Simulation summary

DFT (r2SCAN) gives Rb5ClI4(001) [Immm] (12.7 Å thick) an ionization potential (IP) of 5.14 eV.
HISS gives Ba3Au4 [R-3] a near-Fermi-level density of states (DOS, window half-width ≈ 0.4 eV) of 0.489 states/eV per atom.
hybrid DFT (HSE06) gives K2CdCl4(100) [C2/m] (17.2 Å thick) a mean NN distance of 2.775 Å, a film thickness (nucleus to nucleus) of 15.10 Å and a closest atom–atom distance of 2.581 Å.
DFT-PBEsol predicts that Mo on the Ir site (Mo_{Ir}) in IrAl3 [P63/mmc] (Mo doping level: 25%) has a near-Fermi-level density of states (DOS, window half-width ≈ 0.4 eV) of 0.271 states/eV per atom.